Computed values

Crystal	System	Theory	Remark	Initial-state N 1s core-level binding energy shift relative to the pristine crystal for an atom 1.9 Å from the defect center [eV]	N 1s ΔBE (initial state, defective minus perfect crystal, 3-atom average at 2.9 Å from the defect center) [eV]	N 1s ΔBE (initial state, defective minus perfect crystal, 3-atom average at 3.0 Å from the defect center) [eV]	Initial-state ΔEB(N 1s) w.r.t. perfect crystal (avg. of 2 atoms at r = 3.3 Å from defect center, lower-valued of 2 site types at this r) [eV]	N 1s BE shift vs. defect-free bulk in the initial-state approximation (single atom 3.3 Å from the defect centre, higher-valued of 2 environments at this distance) [eV]	N 1s ΔBE (initial state, defective minus perfect crystal, 2-atom average at 4.5 Å from the defect center) [eV]
β-Si3N4	silicon antisite on the nitrogen site (Si_N), charge +1, on the N site with 3 Si at 1.73 Å	DFT (r2SCAN)	such values missed their lab check	2.64	0.47	0.31	0.56	0.93	0.69